Simulation summary

hybrid DFT (HSE06) gives a nearest-neighbor Mg_Al–Li_Al pair in AlN (in its lowest form at each charge) (remark: the spin is unsure; its two charges lie on unlike sites or axes; not checked against measurements) a (0/-1) charge transition level above the VBM at -1.5% hydrostatic volume change of 0.914 eV, a (0/-1) charge transition level above the VBM at +1.5% hydrostatic volume change of 0.919 eV, a (0/-1) charge transition level above the VBM at -2% biaxial strain in the (001) plane of 1.105 eV, a (0/-1) charge transition level above the VBM at +2% biaxial strain in the (001) plane of 0.743 eV, a (0/-1) charge transition level above the VBM at -1% strain under uniaxial stress along [100], most favorable defect orientation of 0.942 eV and a (0/-1) charge transition level above the VBM at +1% strain under uniaxial stress along [100], most favorable defect orientation of 0.863 eV. hybrid DFT (HSE06) predicts that Al on Si's site next to Cl on C's site in 4H-SiC [P63mc] (in its lowest form at each charge) (remark: not checked against measurements) has a (+1/0) charge transition level above the VBM at -1.5% hydrostatic volume change of 2.448 eV, a (+1/0) charge transition level above the VBM at +1.5% hydrostatic volume change of 2.412 eV, a (+1/0) charge transition level above the VBM at -2% biaxial strain in the (001) plane of 2.402 eV, a (+1/0) charge transition level above the VBM at +2% biaxial strain in the (001) plane of 2.258 eV, a (+1/0) charge transition level above the VBM at -1% strain under uniaxial stress along [100], most favorable defect orientation of 2.359 eV and a (+1/0) charge transition level above the VBM at +1% strain under uniaxial stress along [100], most favorable defect orientation of 2.370 eV. hybrid DFT (HSE06) gives a nearest-neighbor Ga_Al–C_O pair in α-Al2O3 [R-3c] (in its lowest form at each charge) (remark: the supercell may bias an open shell's anisotropy; not checked against measurements) a (-1/-2) charge transition level above the VBM at -1.5% hydrostatic volume change of 5.371 eV, a (-1/-2) charge transition level above the VBM at +1.5% hydrostatic volume change of 5.123 eV, a (-1/-2) charge transition level above the VBM at -2% biaxial strain in the (001) plane of 5.413 eV, a (-1/-2) charge transition level above the VBM at +2% biaxial strain in the (001) plane of 4.868 eV, a (-1/-2) charge transition level above the VBM at -1% strain under uniaxial stress along [100], most favorable defect orientation of 5.277 eV and a (-1/-2) charge transition level above the VBM at +1% strain under uniaxial stress along [100], most favorable defect orientation of 5.182 eV.